DFT results

r2SCAN+rVV10 gives the (10-10) surface of Hf3Te4 in P63/m a surface formation energy of 0.72 J/m^2. HSE06 gives GdScTeO6 in P321 a calculated Eg of 5.04 eV. RPA, on RPBE's structures gives the (101) face of L10 PtZn (sites: 1) a hydrogen adsorption energy in the random phase approximation of -0.42 eV, a sulfur adsorption energy in the random phase approximation of -1.19 eV and an E_ads(H) − E_ads(S) (RPA) of 0.77 eV. r2SCAN gives Sr5LaAlHf3Ge2O18 in C2, monoclinic (remark: without LO-TO splitting) a highest-frequency Γ mode without LO–TO splitting of 827 cm⁻¹. r2SCAN gives RhCu7Al6 in P3m1, trigonal a magnetic moment per atom of 0.00 μB per atom. r2SCAN+rVV10 predicts that CsTaW3Se2S6 in P63/mmc has a G-modulus of 23 GPa and a Young's modulus of elasticity of 59 GPa. r2SCAN predicts that Cu7O4 in R-3m has a G-modulus of 4 GPa and a Young's modulus of elasticity of 12 GPa. r2SCAN predicts that KLaBe2Si2 in P-3m1 has a G-modulus of 35 GPa and a Young's modulus of elasticity of 85 GPa. r2SCAN+rVV10 gives Cd2In2Te5 in P2_1, monoclinic a volumetric mass density of 5.76 g/cc, a ΔE vs. competing phases of 8 meV atom⁻¹ and a cohesive energy of the solid of 2.75 eV atom⁻¹. r2SCAN gives the (110) face of Au2SiO3 in P4_1, tetragonal a surface formation energy of 0.81 J/m^2. r2SCAN predicts that the (01-12) face of Mo3NiSi4 in R3, rhombohedral (spin-unpolarized) has a surface formation energy of 2.12 J/m^2. r2SCAN, with faces that a learned potential relaxed and DFT didn't gives BaHf6Ta2Sb4S24 in P-31m, trigonal a nanoparticle formation energy ΔEf at a size of 5 nm, using slab models relaxed only with a machine-learned interatomic potential of -1.187 eV atom⁻¹. HSE06 gives Ti2GeO6 in Pnnm, orthorhombic a formation enthalpy of -2.68 eV atom⁻¹. r2SCAN predicts that Cs2Sn(IO3)6 in R-3 has a magnetic moment per atom of 0.00 μB per atom. r2SCAN predicts that Li3Pd in Fm-3m, cubic has a bulk modulus B0 of 38 GPa. r2SCAN gives PdCu3As in P4/nmm, tetragonal a formation enthalpy of -0.08 eV atom⁻¹. r2SCAN gives the (100) face of LiMgZrTaN4 in C2, monoclinic a surface formation energy of 2.01 J/m^2. r2SCAN+rVV10 gives K3SrTeBr3 in P4/mmm, tetragonal a formation enthalpy of -1.97 eV atom⁻¹. r2SCAN gives the (102) face of TiB in Pnma, orthorhombic a work function φ of 4.20 eV. r2SCAN predicts that CaHg2O2 in C2/c has a volumetric mass density of 8.33 g/cc, a ΔE vs. competing phases of 29 meV atom⁻¹ and a cohesive energy of the solid of 3.25 eV atom⁻¹. r2SCAN+rVV10 gives Ba6Ti3O10(O2)2 in C2/c, monoclinic a magnetic moment per atom of 0.00 μB per atom. r2SCAN+rVV10 predicts that the (100) surface of In3GaSb4 in P-43m has a surface formation energy of 0.71 J/m^2. r2SCAN gives MgCdPtO4 in P1 a calculated Eg of 1.39 eV. r2SCAN predicts that the (103) face of AcNiGa in P4/nmm, tetragonal (spin-unpolarized) has a surface formation energy of 0.76 J/m^2. r2SCAN gives TaMo4Si in P42/mmc a bulk modulus B0 of 249 GPa. an optimally tuned hybrid (PBE-based) predicts that OsSi2P4 in Pc has a tuned short-range Fock exchange fraction α of 9.7 % and a spread Ω of the Wannier function used in the optimal tuning of 2.38 Å². r2SCAN+rVV10 predicts that LaReO4(CO3) in Iba2, orthorhombic has a formation enthalpy of -2.30 eV atom⁻¹. r2SCAN+rVV10 gives Ra3Pb6Te2Se7 in P-31m, trigonal a G-modulus of 24 GPa and a Young's modulus of elasticity of 61 GPa. PBEsol gives the (10-10) face of Mo2Tc2C3 in P6_3/mmc, hexagonal a surface formation energy of 3.43 J/m^2. PBEsol gives Ra4Sb3 in I-43d, cubic a bulk modulus B0 of 28 GPa. r2SCAN+U gives Ni5Ta3O12 in Cc, monoclinic a mean atomic volume of 10.7 Å^3/atom. r2SCAN+rVV10 predicts that Tl2ReTc3O16 in I-4, tetragonal has a formation enthalpy of -1.39 eV atom⁻¹.